Simulation summary

a-InGaZnO$_4$ cooled at a rate of 270 × 10¹² K/s, O atom (bonded to 2 In, 1 Ga and 1 Zn at 2.02 to 2.24 Å), defect-free, quenched sample 3 / HSE06 on r²SCAN geometries (remark: such values missed their lab check; a learned potential made the glass) / quadrupole coupling C_Q of ¹⁷O: -2.59 MHz